Simulation summary

Al2InBP4 in Pm, neutral In-on-B antisite, pure-element reservoirs, 32-atom supercell
functional: HSE06 hybrid DFT
remark: doubtful: it includes the strain energy of another functional's geometry
formation energy: -1.7 eV